Computed values

formula  case  functional  remark  log₁₀ of the uptake-rate ratio of TiN(100) to Si3N4 at 150 °C  log₁₀ of the uptake-rate ratio of TiN(100) to Si3N4 at 250 °C  log₁₀ of the uptake-rate ratio of TiN(100) to Si3N4 at 350 °C
bare TiN(100) versus amorphous Si3N4 with 4.3 NH2 and 4.3 NH per nm²  initial uptake of RuO4 after the inhibitor pivalic acid (100 Pa; a layer with a one-molecule gap in each cell wherever it stays), precursor at 10 Pa  transition-state theory on rev-vdW-DF2//r²SCAN+rVV10 (no better than guessing on published processes)  this method missed its lab check on sticking probabilities; first steps on ideal surfaces, not a film's selectivity; one patch of a glass that a learned potential made; the slab has a lower form; this approach missed its lab check on selectivity; uptake on Si3N4 is rough; uptake on TiN(100) is rough  11.2  9.8  9.2